Q: What does DFT (r2SCAN) give for zirconium at the titanium position (ZrTi) in TiW$_{7}$ (Im$\bar{3}$m) (1 in 4)?
A: The substitution energy is 0.89 eV.

Q: What does DFT (PBEsol) give for neutral hafnium on the yttrium site (HfY) in Y$_{2}$HfIr$_{3}$ (P4/mmm) (24-atom cell, from the pure elements)?
A: The defect formation energy is 0.02 eV.